Calculated properties

- hexagonal La2O3, Si-on-La substitution (Si_La), charge +1, atom: O with 1 Si at 1.68 Å and 3 La at 2.41 to 2.42 Å, 1.7 Å from the defect: r2SCAN ΔSCF (remark: such values missed their lab check) O 1s XPS chemical shift vs. the equivalent site in the defect-free crystal 1.45 eV, O 1s core-level shift with respect to the site-averaged pristine bulk value 1.58 eV, O 1s initial-state CLS vs. the equivalent site in defect-free bulk 0.78 eV, final-state relaxation contribution to the O 1s BE shift from the perfect-lattice value at the same site 0.67 eV
- Sn at the Σ5 (210)[001] symmetric tilt grain boundary in fcc Rh, substituting for Rh 1.2 Å from the boundary plane, one solute atom per 0.81 nm²: DFT-r2SCAN (remark: this method missed its lab check) energy of the segregated solute minus that of the solute on a substitutional site in bulk Rh -0.47 eV